Calculated properties

[DFT (r2SCAN)] MgRuAs (P4/nmm, #129), Mn substituting for Ru, 1-in-8 replacement: DOS near E_F (about ±0.4 eV) = 0.441 states/eV per atom, degree of spin polarisation around E_F = 5.30 %, net spin magnetisation per cell = 2.712 Bohr magnetons, largest single-site spin moment (m_max) = 3.323 Bohr magnetons
[DFT (r2SCAN)] Ga3AlSeTe5 (Cm, #8), S substituting for Se, 1-in-5 replacement: length of lattice vector a = 13.79 Å, unit-cell edge length b = 4.167 Å, lattice constant c = 12.13 Å, average distance from the dopant site to its 2 nearest neighbors = 2.237 Å, relative change in volume per atom = -0.270 %
[MACE-MPA-0 (machine-learned potential)] CaAlGaB2O7 (R3c, #161): polycrystalline transverse sound velocity = 3.640 km s⁻¹, Debye temperature from elastic wave velocities = 507.1 K
[r2SCAN+D3(BJ)] TaNbAsP (P1, #1), Ge substituting for P (next to 2 Nb and 4 Ta), 1-in-12 replacement (remark: doubtful: it includes the strain energy of another functional's geometry): substitution energy = 1.8 eV
[DFT-PBEsol] InGa3AlN5 (Imm2), neutral In vacancy, 50-atom cell (remark: doubtful: the run may have ended in a false, metastable or unconverged electronic or spin state): net spin magnetisation per cell = 1 Bohr magnetons, largest single-site spin moment (m_max) = 0.469 Bohr magnetons
[HSE12s] NbOBr2 (P-1, #2), ultrathin sheet, 2-layer slab: theoretical electronic band gap = 1.8 eV
[rVV10] orthorhombic SiSe2, Bi substituting for Si, 1-in-16 replacement: theoretical largest eigenvalue gap in the neighborhood of the Fermi level = 1.346 eV, theoretical energy of the lowest unoccupied state relative to the highest occupied state = 0.000 eV; vs expt.: undoped SiSe2 (phase not stated): band gap = 2.4 eV
[PET-OMat-S (machine-learned potential)] HfZrSn (P-62m, #189), (10-10) face, d_slab = 20.0 Å: surface formation energy = 1.7 J/m2
[HISS] cubic CaZrF6, (001) face, d_slab = 12.8 Å: theoretical minimum direct band gap = 10.03 eV
[DFT-PBEsol] Cs2TeO3 (P3, #143), Bi substituting for Te, 1-in-6 replacement: net spin magnetisation per cell = 1 Bohr magnetons, largest single-site spin moment (m_max) = 0.234 Bohr magnetons
[DFT-PBEsol] SrSbO2Cl (P21/m), (110) surface, 10.5 Å film: surface formation energy = 0.4 J/m2
[PET-OMat-S (machine-learned potential)] CoPt2Cu (I4/mmm, #139), (100) face, d_slab = 5.7 Å: surface formation energy = 2.0 J/m2
[hybrid DFT (HSE06)] TaMoSe4, Cl substituting for Se (next to 3 Ta) in a sheet, 1-in-24 replacement: electron work function = 5.3 eV
[DFT-PBEsol] LuSeH (P-6m2, #187): C44 = 80.09 GPa, Poisson's ratio (Hill) = 0.183, speed of sound (longitudinal, polycrystalline) = 4.564 km s⁻¹, polycrystalline transverse sound velocity = 2.843 km s⁻¹, Debye temperature from elastic wave velocities = 378.5 K
[HSEsol] Sn5Te6 (C2/m, #12), (110) face, d_slab = 6.2 Å (remark: doubtful: it includes the strain energy of another functional's geometry): surface formation energy = 0.2 J/m2
[WC] TiTcPtAl (F-43m), neutral Pt vacancy, 32-atom cell, from the pure elements (remark: doubtful: it includes the strain energy of another functional's geometry): formation energy E_f = 4.4 eV